| Crystal | Symmetry | Case | Theory | Remark | Result |
|---|---|---|---|---|---|
| otherwise H-covered Si(001)-2×1 | - | reaction SiH2Cl* + H* → SiH2* + HCl(g) (elimination from an adsorbed fragment; the group's Cl leaves with the other site's H, and its Si atom bonds to that site) at neighbouring atoms of two dimers in one row (Ge-SiH2Cl and Ge-H), 2.36 nm² cell | ωB97M-V//r2SCAN+rVV10 | not checked against measurements | reaction energy to the separated products 1.97 eV; energy change of reaction up to the adsorbed products 1.77 eV; desorption energy of the volatile product 0.20 eV |
| amorphous SiO2 with 4.1 OH per nm² | - | MoCl5 adsorbed, 1.45 nm² cell | r2SCAN+rVV10 | one patch of a glass that a learned potential made; the slab has a lower form | minimum interatomic distance between Mo of the adsorbed molecule and O of the substrate surface 2.28 Å; minimum interatomic distance between Cl of the adsorbed molecule and H of the substrate surface 2.11 Å; Bader net charge of the adsorbate -0.04 e |
| bare Cu(111) slab | - | tris(dimethylamino)silane adsorbed, 0.88 nm² supercell, gas pressure 10 Pa | transition-state theory on optB88-vdW//r2SCAN+rVV10 | not checked against measurements | log10 of the equilibrium fractional coverage by the intact molecule at 250 °C, ignoring reactions -6.8 |
| gas-phase dissociative electron attachment e⁻ + GeH3(NEtMe) → GeH3 + NEtMe⁻ | - | - | B2GP-PLYP-D3(BJ)//ωB97X-D3(BJ) | not checked against measurements | thermochemical onset at 0 K 2.46 eV |
| zirconium nitride | Fm-3m, cubic | Cl at a vacancy trap on the N sublattice | r2SCAN+rVV10 on rescaled r2SCAN geometries | not checked against measurements; the small cell strains the interstitial, raising its energy | log₁₀(N_vac/N_host) for a trapped Cl fraction of 0.5 at T = 100 °C -75.4; log₁₀(N_vac/N_host) for a trapped Cl fraction of 0.5 at T = 400 °C -41.6; log₁₀(N_vac/N_host) for a trapped Cl fraction of 0.5 at T = 800 °C -25.9 |
| indium nitride | P63mc, hexagonal | substitutional Si on the In site at the (10-10) IDB*, q = +1 | PBEsol on r2SCAN geometries | not checked against measurements | ΔE_seg (site adjacent to the fault plane, nearest position, negative = segregation favored) -0.044 eV; minimum segregation energy among sites near the fault, negative if attractive -0.209 eV |
| rupture of the Si–N bond of SiF3-NHSiH3 (a model cluster for silicon nitride) by a water molecule with the aid of ethane-1,2-diamine in aqueous solution | - | 3 additional explicit water molecules, 1 M etchant, associative mechanism | ωB97M-V/SMD//B3LYP-D4 | this method missed its lab check; another path, with a much lower barrier, may be taken instead; ωB97M-V's Si-N barriers are far below those from measured etch rates | overall free-energy barrier ΔG‡ (25 °C, largest climb from the reactants or any earlier minimum) 49.2 kJ/mol; log10 k (Eyring, per bond, k in s⁻¹, 25 °C, 1 M etchant) 4.2 |
| In2O3(111) (bixbyite, clean surface) | - | O atom (in C5H7O2; bonded to C, and to In of the surface; one of 2 alike) of reacted acetylacetone (enol) (split into C5H7O2 (on In) and H (on O)), adsorption density 0.56 nm⁻² | r2SCAN+rVV10 | other products may be lower | bond distance R(O–C) 1.27 Å; oxygen–indium bond distance to the surface 2.20 Å; height above the topmost non-hydrogen atom of the adsorbate-free surface 0.9 Å |
| one H substituting for O in amorphous Ga2O3 | - | mean over sites, Fermi level at the conduction band minimum, against ½O2 and ½H2 | DD-PBE0 | a learned potential made the glass; not checked against measurements | defect formation energy, q = +1 4.85 eV; defect formation energy, q = -1 3.88 eV |
| atomic H adsorbed on hydroxylated monoclinic HfO2(-111), with 2.3 terminal OH, 2.3 bridging OH and 2.3 H2O per nm² | - | 0.76/nm² coverage | r2SCAN+rVV10 | - | slab deformation energy 0.88 eV; interaction energy between the distorted adsorbate and distorted surface -1.48 eV; dispersion component of the adsorption energy from the nonlocal correlation functional -0.07 eV; zero-point energy change upon adsorption (ΔZPE) 0.28 eV; highest adsorbate harmonic frequency 3167 cm^-1 |
| W at the coincidence interface of Rh(111) with O-terminated α-quartz SiO2(0001) | - | substituting on the most compressed Rh site, one solute atom per 0.81 nm², matched at 13:4 surface cells, rotated by 13.9°, SiO2 strained by -1.5% and -1.5% | r²SCAN | not checked against measurements; an idealized interface, with no sites tried inside the SiO2 | segregation energy relative to a substitutional site in bulk Rh (negative = favorable segregation) -1.13 eV |
| breaking of the Si–C bond in Si(OH)2F-CH2SiH3 (model cluster for SiC or SiCO) by aqueous HF | - | with 3 extra explicit water molecules and 1 M etchant, via an associative route other than the lowest route identified | r2SCAN-D4/SMD//B3LYP-D4 | this method missed its lab check | overall free-energy barrier ΔG‡ (25 °C, largest climb from the reactants or any earlier minimum) 139.0 kJ/mol |